Simulation summary

| Crystal | Symmetry | System | Theory | Remark | Result |
|---|---|---|---|---|---|
| Pt2VTa5 | P-4m2 | without spin polarization | WC | doubtful: it includes the strain energy of another functional's geometry | energy relative to the ferromagnetically initialized configuration 3.45 meV per V atom |
| Sc2PSb | P63/mmc | - | PET-OMat-S (machine-learned potential) | without LO-TO splitting | highest Γ-point phonon frequency 304 cm⁻¹ |
| Co3Fe2Re3 | Pm | - | HISS | - | magnetic moment per atom 0.6 μB/atom |
| NiCu3Ta12 | I4/mmm | - | LDA | - | electronic density of states near the Fermi level (within about 0.4 eV) 0.869 states/eV per atom |
| sodium ferrate(V) | I4/mmm | - | LDA | not the ground state; doubtful: it includes the strain energy of another functional's geometry | enthalpy of formation -1.5 eV atom⁻¹ |
| ordered In0.6Ga0.4P0.4As0.6 | Imm2 | (010) biaxial strain, ε = -1.2% | PET-OMat-S (machine-learned potential) | - | average volume per atom 26 Å³/atom |
| HgCaAs | P63/mmc | - | HSE06 | doubtful: it includes the strain energy of another functional's geometry | enthalpy of formation -0.6 eV atom⁻¹ |
| AlTa5 | Cmmm | +2.25% axial strain in the [010] direction | MACE-MPA-0 (machine-learned potential) | - | average volume per atom 18 Å³/atom |
| ordered LaAs0.5Sb0.375P0.125 | I4/mmm | +3% axial strain in the [001] direction | SOGGA | - | calculated E_gap 0.0 eV |
| PtHf2Ge | P21/m | - | HSE06 | - | calculated E_gap 0.0 eV |
| Cu2Ga2Sr3O5Se2 | I4/mmm | +0.5% axial strain in the [100] direction | BEEF-vdW | - | average volume per atom 16 Å³/atom |
| VCu2AgSe4 | P-42m | - | PBEsol | - | enthalpy of formation -0.4 eV atom⁻¹ |
| Ag2LaSbTe3S | Pm | on the lattice of Na2LaSbTe3S | HSE06 | - | calculated smallest direct gap 1.508 eV |
| LuLaP2 | P4/mmm | ordered, space group P2/m, 67% unlike pairs | MACE-MPA-0 (machine-learned potential) | - | average volume per atom 24 Å³/atom |
| PtAg9 | Pmmm | - | LDA | - | calculated E_gap 0.0 eV |
| ZrTiNi2Ge4 | P4mm | - | SevenNet-l3i5 (machine-learned potential) | - | average volume per atom 15 Å³/atom |